r2SCAN gives Rh₂AsSb [P2₁/c] a shortest interatomic contact of 2.429 Å.
r2SCAN predicts that Al-site In (InAl) in Ti₅Al₂C₃ [R-3m] (16.7% In substitution) has a length of lattice vector a of 3.076 Å, a cell parameter along the c axis of 48.79 Å, an average distance from the dopant site to its 12 nearest neighbors of 3.012 Å and a ΔV/V (per-atom volumes) of 1.207 %.
rVV10 gives NbPtS₄ [P-3m1] a density of electronic states g(E) within roughly 0.4 eV on either side of the Fermi level of 0.343 states/eV per atom.
PBEsol gives Au-site Zn (ZnAu) in A15 Ta₃Au (site fraction 1/8) a density of electronic states g(E) within roughly 0.4 eV on either side of the Fermi level of 1.048 states/eV per atom.
PBEsol gives a neutral Ir vacancy defect (VIr) in SrMgIrGe₂ [I-4m2] (pure-element reservoirs, 25-atom supercell) a defect formation enthalpy ΔHf of 0.96 eV.
HSE06 predicts that a neutral O vacancy defect (Va_O) (next to 1 Nb) in VNbW₂O₁₀ [P4mm] (28 atoms per supercell) has a calculated electronic gap between occupied and empty levels of 0.000 eV and a largest local magnetic moment (spin contribution) of 1.107 μ_B.
PBEsol gives Zr4GaGeC2 [P-6m2] a density of electronic states g(E) within roughly 0.4 eV on either side of the Fermi level of 0.334 states/eV per atom.
PBEsol predicts that Sc₂Ag₂Al [Cmmm] has a cell volume per atom of 18.8 Å^3/atom.